- Na4AgAlSn2 (space group C2/m), +2% uniaxial strain along [001]: LDA (remark: doubtful) DOS within ~0.2 eV of E_F 0.154 states/eV per atom